Calculated properties

crystal  space group  case  method  frequency of the lowest Γ-point optical mode (negative values denote imaginary frequencies) [cm-1]
Bi₂O₂Se  I4/mmm  uniaxially strained by -2.4% along [001]  PBEsol+D3(BJ)  76.87
SbTaO₄  Cmmm  -  PBEsol  -178.7
KTaO3  Pm-3m  +2.4% biaxial strain in the (111) plane  r2SCAN  -129.6
GaSbP₂  P4̄m2  under 1.5 GPa pressure  r2SCAN  42.95